Calculated properties

## ZrTiNb2N4 (space group P3m1)
PET-OMat-S (machine-learned potential) results
ΔEf: -1.38 eV/atom